Simulation summary

We ran B3LYP-D4/C-PCM with no outer waters on aqueous [Co(C3H4N2)(OH)(H2O)4]⁺ (octahedral, quartet, ligand bound by 1 ring N, protonated at ring N; ligand, in any protonation state: imidazole) and found that its Co–N(ring) distance is 2.091 angstrom, its Co–O distance to the hydroxido ligand is 1.953 angstrom, its shortest Co–O(water) distance is 2.213 angstrom and its max. cobalt–water bond length r(Co–O$_{w}$) is 2.233 angstrom. We ran B3LYP-D4/C-PCM with no outer waters on aqueous [Co(C2H2N3)(H2O)5]⁺ (octahedral, quartet, ligand bound by 1 ring N; ligand, in any protonation state: 1,2,3-triazole) and found that its Co–N(ring) distance is 2.049 angstrom, its shortest Co–O(water) distance is 2.126 angstrom and its max. cobalt–water bond length r(Co–O$_{w}$) is 2.164 angstrom.